Simulation summary

compound & case & theory & density ρ [g/cm³] & effective polar phonon frequency for E ⊥ c [cm^-1] & effective frequency of polar phonons polarized along c [cm^-1] \\
\hline
La-substituted wurtzite AlN (16.7% cation-site substitution) & (0001) growth plane, -2% biaxial strain, disorder represented by a single quasi-random Al$_{40}$La$_8$N$_{48}$ supercell & r²SCAN+rVV10 & 4.297 & 539 & 493 \\